Calculated properties

RPBE on rescaled rev-vdW-DF2 geometries gives N_Ta in TaSi2(10-12) (Si-terminated, site depth 4.2 Å) (N displaced from the lattice site after relaxation) (remark: the same calculation in rev-vdW-DF2 missed its lab check on pure metals) an E_subst for N replacing Ta, with μ(N) = E(NH3, gas) − (3/2)E(H2, gas) and μ(Ta) = E(solid Ta) per atom of 5.26 eV.
LAK gives Lu2Mo2C3 (No. 12) (r2SCAN-relaxed structure, b < c < a) an average Fermi velocity of 4.26 ×10⁵ m/s.
r2SCAN on HSE06 geometries predicts that F substituting for C neighboring an interstitial F atom in 4H-silicon carbide (4H polytype, charge +1, spin 1/2, on the quasi-cubic site of C, about C1 symmetry, nucleus: C with 4 Si at 1.88 to 1.89 Å, 6.52 Å from the atom with the most spin) (remark: probably depends on the cell's size) has an integrated spin magnetization in the atom's Voronoi volume of 0.010 electrons.
LAK on r2SCAN geometries predicts that an O atom (bonded to 2 In and 1 Zn; to 3 In and 1 Zn without the defect; 2.65 Å from the defect) at an O vacancy (charge +2; the missing O was bonded to 2 In and 1 Ga; nearest metals In at 2.2 Å, Ga at 2.3 Å, In at 2.4 Å, In at 3.3 Å and Ga at 3.6 Å) in low-density amorphous InGaZnO4 (5.53 g/cm³) (remark: such values missed their lab check; a learned potential made the glass) has a C_Q(¹⁷O) of 6.35 MHz.
optB86b-vdW on r2SCAN geometries gives dissolved Cu in NbN (P-6m2) (rich limits set by the pure elements or spontaneous vacancies, ignoring other compounds) (remark: not checked against measurements) an equilibrium interstitial diffusion activation energy Q in the Nb-rich limit, measured from its lowest-energy site of 6.84 eV and an equilibrium interstitial diffusion activation energy Q in the N-rich limit, measured from its lowest-energy site of 9.51 eV.
ωB97M-V/SMD//B3LYP-D4 with 12 explicit outer waters gives the uncharged aqueous species [Ti(SO4)2(H2O)4] (pentagonal bipyramidal, singlet, ligand bound by 3 sulfuryl O; ligand, in any protonation state: sulfate) a net IAO charge on the outer-sphere waters of 0.39 e.
r2SCAN+rVV10 predicts that RuO4 on CH3-passivated amorphous SiO2 with 4.1 Si-bound CH3 groups per square nanometre (intact molecule, surface coverage 0.69 nm^-2) (remark: one small patch, and a learned potential made the glass; at best metastable, as a reacted form is lower in r2SCAN+rVV10) has a total Bader charge summed over the adsorbate atoms, net of nuclear charge of -0.04 e and a VL shift upon adsorption of 0.08 eV.
r2SCAN-D4//ωB97X-D3(BJ) gives the oxidative addition Ru(CO)3(g) + NH3(g) → RuH(NH2)(CO)3(g) (remark: the same calculation in ωB97M-V missed its lab check on activation energies) an enthalpy of the singlet transition state relative to the separated reactants at 298 K of -45.4 kJ/mol.